DFT results

Si, point defect Mg<sub>Si</sub>, defect charge -2, local symmetry Td by HSE06 at r2SCAN's lattice => mean bond length d_Mg–Si from the defect Mg to its 4 nearest Si atoms (64-atom host supercell, 1×1×1 k-mesh) 2.487 angstrom